Calculated properties

HISS run on baddeleyite-type HfO₂, Si_Hf-Nb_Hf, total spin moment of 1 μB in the +2 charge state and 0 μB in the +1 charge state (remark: the same atoms are lower as another defect; the host also self-traps holes; such values missed their lab check) finished: vertical photoionization energy (hole release from charge +2) = 2.46 eV